Calculated properties

According to LAK on r²SCAN geometries, a Ga atom (bonded to 5 O at 1.87 to 1.99 Å) in a-InGaO (In:Ga = 1:1) (melt-quench model no. 3, without defects) (remark: such values missed their lab check; a learned potential made the glass) has a quadrupole coupling C_Q of ⁷¹Ga of 11.0 MHz. According to HSE06, Mo-substitutional Sc in freestanding ML 2H-MoS2 (remark: such values missed their lab check) has a transition level above valence band (-1/-2) of 2.07 eV, a transition level below conduction band (-1/-2) of 0.15 eV and a transition level relative to the vacuum level (-1/-2) of -4.31 eV. According to r²SCAN with semicore states, an O atom (bonded to 3 In and 1 Ga at 1.95 to 2.18 Å) in a-InGaO (In:Ga = 2:1) (melt-quench model no. 2, without defects) (remark: such values missed their lab check; a learned potential made the glass) has a quadrupole coupling C_Q of ¹⁷O of -1.76 MHz. According to ωB97M-V//r²SCAN+rVV10, atomic Br adsorbed on bare anatase TiO2(101) (coverage of 0.86 × 10¹⁴ cm⁻²) (remark: not checked against measurements) has an adsorption energy (negative if bound) of -0.30 eV and an adsorption energy (against half a free Br2 molecule) of 0.72 eV. At the r²SCAN-D4//ωB97X-D3(BJ) level, the gas-phase dissociative electron attachment e⁻ + InH3(PMe3) → InH3⁻ + PMe3 (remark: not checked against measurements) shows a thermochemical threshold energy at 0 K of 0.27 eV. At the rev-vdW-DF2 level, BHCl/Cu(111) shows a shortest bond from adsorbate B to surface Cu of 2.06 Å, a shortest bond from adsorbate H to surface Cu of 1.72 Å, a B-H bond length within the adsorbate of 1.28 Å and a B-Cl bond length within the adsorbate of 1.77 Å. According to HSE06 on r²SCAN+rVV10 geometries, the 180° DW on (100) in o-ZrO2 (Pca21) (with the tetragonal pattern reversed and the polar layers in register, at -3% biaxial strain across the polar axis) (remark: not checked against measurements) has a wall energy of 130.4 mJ/m² and a barrier for the whole wall to move one step (with oxygen crossing the cation plane) of 45.4 mJ/m². According to ωB97M-V//ωB97X-D3(BJ), the gas-phase dissociation RuO⁻ → Ru + O⁻ (remark: not checked against measurements; an atom's spin-orbit lowering may be too small) has a dissociation energy at 0 K of 4.50 eV. According to rev-vdW-DF2, the surface reaction CH3CHC(O)CHCCHC(ads) + O(ads) → CH2CHC(O)CHCCHC(ads) + OH(ads) on Ru(0001) (remark: not checked against measurements) has a reaction energy (each species adsorbed separately) of 0.21 eV. According to ωB97M-V//ωB97X-D3(BJ), the gas-phase ion-pair formation e⁻ + SnMe(OMe) → Sn(OMe)⁺ + CH3⁻ + e⁻ (remark: not checked against measurements) has a thermochemical threshold energy at 0 K of 8.85 eV. According to r²SCAN+rVV10, the reaction SiCl2(g) → SiCl2* (addition to dangling bonds; the Si atom bridges the two sites) at the two atoms of one dimer (bare Ge and bare Ge) on clean Si(001)-(2×1) (slab model with a 2.36 nm² lateral cell) has a length of the new Si-Ge bond in the product (shorter of two) of 2.35 Å and a length of the new Si-Ge bond in the product (longer of two) of 2.35 Å. According to PBEsol on HSE06 geometries, a substitutional Pd atom (PdSi) in diamond cubic elemental silicon (Fd-3m) (charge -1, spin 1/2, about C1 symmetry, nucleus: Si with 4 Si at 2.34 to 2.36 Å, 3.88 Å from the atom with the most spin) (remark: not the lowest state that a search found; the ground state is unsure; rough, as it's sensitive to the k-mesh; the isotropic part lacks core polarization) has an isotropic ²⁹Si hyperfine coupling a of -17.8 MHz and an axial ²⁹Si hyperfine coupling b (A∥ = a + 2b) of -2.37 MHz. According to HSE06, a vacancy of P beside a vacancy of P in the same plane in free-standing monolayer phosphorene (remark: such sites, shapes and spins missed their lab check) has a net spin moment (charge 0) of 0.0 μB and a net spin moment (charge -1) of 1 μB. At the BEEF-vdW + harmonic transition-state theory on rescaled rev-vdW-DF2 geometries and vibrations level, outward diffusion of B at the Ru/Si-terminated CsCl-type RuSi(110) surface (1.4 B atoms/nm², from the most stable subsurface site within 2.15 Å of the surface to the most stable surface site) (remark: not checked against measurements; a host atom moved far off its site) shows a log10 of the rate constant in s⁻¹ (200 °C) of 12.6, a log10 of the rate constant in s⁻¹ (300 °C) of 12.6 and a log10 of the rate constant in s⁻¹ (400 °C) of 12.7. At the r2SCAN level, O at the coincidence interface of Cu(111) with Ta-terminated trigonal Ta2N(0001) (most stable interstitial site, one solute atom per 0.72 nm², matched at 13:9 surface cells, rotated by 13.9°, Ta2N strained by -1.2% and -1.2%) (remark: not checked against measurements; an idealized interface, with no sites tried inside the Ta2N) shows a segregation energy from an interstitial site in bulk Cu (negative if bound) of -2.54 eV. According to LAK on r²SCAN geometries, Sn-doped SiGe (F-43m, 2.2×10²⁰ cm⁻³, 0.926% of Ge sites substituted) (ordered alloy, neutral dopants in a periodic supercell, undoped r2SCAN lattice parameters, without SOC) (remark: not checked against measurements) has a band velocity relative to the undoped band's (corrected for the array's band folding, conduction band, at the level that one electron per dopant would reach) of 0.99, a spectral weight kept by the unfolded band (conduction band, at the level that one electron per dopant would reach) of 99 %, a share of the band on Sn (conduction band, at the level that one electron per dopant would reach) of 0.6 % and a share of the band on the replaced atom before doping (conduction band, at the level that one electron per dopant would reach) of 0.5 %.